cubic dysprosium sesquioxide, Cr interstitial (Cr(i)) | r2SCAN with HSE06 band edges (remark: a lower state may be missing; an unsure finite-size correction; such peaks were too low in GaN) | peak emission energy Eem for hole capture at charge +2 (if radiative): 1.55 eV
BiSbTe3 (P2/m), Ti interstitial (Ti(i)), atomically ordered alloy | r2SCAN+rVV10 with HSE06 band edges (remark: an unsure finite-size correction; a lower state may be missing; such peaks were too low in GaN; this method missed its lab check on levels) | Eem (radiative e⁻ capture, initial charge +3): 0.29 eV
cubic SrTiO3 (Pm-3m), vanadium (V, which isn't a vacancy) on Ti's site | r2SCAN with HSE06 band edges (remark: such peaks were too low in GaN; this method missed its lab check on levels) | peak emission energy Eem for hole capture at charge 0 (if radiative): 1.43 eV
ceria (ceric oxide), Co interstitial (Co(i)) | r2SCAN with HSE06 band edges (remark: a lower state may be missing; such peaks were too low in GaN) | peak emission energy Eem for hole capture at charge +1 (if radiative): 2.15 eV
Al7BN8 (Cm), Ba on Al's site, an ordered alloy, on the 4b site with 4 N neighbours at a mean 1.90 Å | r2SCAN with HSE06 band edges + a polaron self-interaction correction (remark: a lower state may be missing; such peaks were too low in GaN; this method missed its lab check on levels) | Eem (radiative e⁻ capture, initial charge 0): 2.56 eV
ordered Mg0.75Cd0.25Te (P-43m), Co interstitial (Co(i)), atomically ordered alloy | r2SCAN+rVV10 with HSE06 band edges (remark: a lower state may be missing; such peaks were too low in GaN) | Eem (radiative e⁻ capture, initial charge +2): 1.79 eV
zinc-blende aluminium antimonide, Cu replacing Al (CuAl) | r2SCAN+rVV10 with HSE06 band edges (remark: such peaks were too low in GaN; this method missed its lab check on levels) | Eem (radiative e⁻ capture, initial charge -1): 0.81 eV
ordered Mg0.25Zn0.75Se (P-43m), Sc replacing Mg (ScMg), atomically ordered alloy | r2SCAN with HSE06 band edges + a polaron self-interaction correction (remark: such peaks were too low in GaN; this method missed its lab check on levels) | peak emission energy Eem for hole capture at charge 0 (if radiative): 2.14 eV
zinc-blende ZnS (F-43m), W interstitial (W(i)) | r2SCAN with HSE06 band edges (remark: a lower state may be missing; such peaks were too low in GaN) | peak emission energy Eem for hole capture at charge +1 (if radiative): 1.44 eV
ordered In0.125Al0.875N (Cm), Au replacing In (AuIn), atomically ordered alloy | r2SCAN with HSE06 band edges (remark: such peaks were too low in GaN) | Eem (radiative e⁻ capture, initial charge 0): 1.80 eV
ferroelectric LiTaO3 (R3c), interstitial Au | r2SCAN with HSE06 band edges (remark: a lower state may be missing; a charge may not be stable; the guest may have taken a host atom's site; such peaks were too low in GaN) | Eem (radiative e⁻ capture, initial charge +2): 2.22 eV
ordered PbZr0.5Ti0.5O3 (R3m), Ag replacing Zr (AgZr) | r2SCAN with HSE06 band edges (remark: such peaks were too low in GaN) | Eem (radiative e⁻ capture, initial charge -2): 1.68 eV